{"compound": "one Ru atom adsorbed on the Cu(100) slab with an applied equibiaxial tensile strain of 1.5%", "method": "transition-state theory on PBEsol with r2SCAN+rVV10's prefactor", "remark": "not checked against measurements; the prefactor is assumed, and may be tenfold off", "rate per path of exchange with a surface atom (25 °C) [s⁻¹]": 2500, "rate per path of exchange with a surface atom (100 °C) [s⁻¹]": 180000, "rate per path of exchange with a surface atom (250 °C) [s⁻¹]": 2.2e+07, "rate per path of exchange with a surface atom (400 °C) [s⁻¹]": 3.3e+08}